Simulation summary

orthorhombic ZrSi2 (space group Cmcm, orthorhombic), vacancy-mediated gold diffusion, on Zr's site, paired with a vacancy of Zr, axes c < a < b, rich limits set by the pure elements or spontaneous vacancies, ignoring other compounds by RPBE on r²SCAN geometries (remark: the same calculation in r2SCAN missed its lab check; diffusion in real samples may be far faster) -> Q with thermal equilibrium vacancies (Zr-rich limit) 6.36 eV, Q with thermal equilibrium vacancies (Si-rich limit) 4.70 eV
the aqueous cleavage of the Zr-O bond of Zr(OH)3-OZr(OH)3 (a cluster model of ZrO2) by OH⁻, 3 further explicit waters, etchant at 1 mol/L, hydrolysis by ωB97M-V/C-PCM//B3LYP-D4 (remark: this method missed its lab check; the change with temperature is unreliable; the metal has fewer neighbors than in many solids, so may react far more easily than its film; the metal may hold too few waters; ωB97M-V's barriers on metals are below measured ones; forms with a further bridge, which can be much lower, were left out) -> log10 of the per-bond transition state theory rate in s⁻¹ at 80 °C in 1 M etchant 5.4
bare TiC(100) surface, ordered monolayer of the thiol C6H6S (R-SH → RS* + ½ H2, R = phenyl) by optB88-vdW on rev-vdW-DF2 geometries (remark: not checked against measurements; a small difference, which magnifies errors) -> ΔE_rxn per additional molecule for a coverage change from 3.06 to 3.57 nm⁻² (exothermic if negative) -1.0 eV, ΔE_rxn per additional molecule for a coverage change from 3.57 to 4.29 nm⁻² (exothermic if negative) -0.5 eV
the reaction IrO(cod)* → IrO* + cod* on Ir(100), cod: 1,5-cyclooctadiene by harmonic transition-state theory on r²SCAN+rVV10//rev-vdW-DF2 (remark: the same calculation in rev-vdW-DF2 missed its lab check on barriers; further bonds break past the saddle) -> log10 of the forward rate constant in s⁻¹ at 200 °C -12.4, log10 of the forward rate constant in s⁻¹ at 300 °C -7.8, log10 of the forward rate constant in s⁻¹ at 400 °C -4.5, log10 kb (s⁻¹ per site, unit coverages) at 300 °C -15.9
gaseous Mo(NH2)Cl3 by PBE0-D3(BJ)//ωB97X-D3(BJ) (remark: the singlet is spin-contaminated, so the true gap may be twice this) -> ΔEST (singlet minus triplet) 29.1 kJ/mol
SiO2 on the polar faces of Al0.25Ga0.75N, Ga atom (bonded to 3 N at 1.93 to 2.00 Å and 1 O at 2.10 Å; 0.0 Å from the defect's centre; 0.7 Å into the Al0.25Ga0.75N from the interface at the metal face (0001) of Al0.25Ga0.75N) at a Ga dangling bond (backed by three N) (charge +1; 0.7 Å into the Al0.25Ga0.75N from the interface at the metal face (0001) of Al0.25Ga0.75N) in a stack by r²SCAN ΔSCF on HSE06 geometries (remark: atoms' shifts narrowly missed their lab check; one small model of the interface) -> Ga 2p core-level shift relative to the mean binding energy inside defect-free Al0.25Ga0.75N 1.22 eV
Mg-decorated Mo(110)–bcc Ta(110) coincidence interface, one solute atom per 0.63 nm², matched at 9:8 surface cells, rotated by 19.5°, Ta strained by 1.1% and 1.1% by DFT (r2SCAN) (remark: this method missed its lab check; an idealized interface, with no sites tried inside the Ta; an atom of the conductor has entered the other material) -> Rice-Wang ΔW_sep per solute, solute retained on the cleaved Mo surface (< 0 embrittling) -2.41 eV, ΔW_sep (solute on the Mo fracture surface) -0.61 J m-2
cubic Y2O3 (space group Ia-3, cubic), Fe_Y, on the 8a site with 6 O neighbours at a mean 2.28 Å, with the pure elements as reservoirs by rev-vdW-DF2 with HSE06 band edges (remark: not checked against measurements) -> defect formation energy E^f for a mid-gap Fermi level 6.91 eV, preferred defect charge q with the electron chemical potential at mid-gap 0.00 e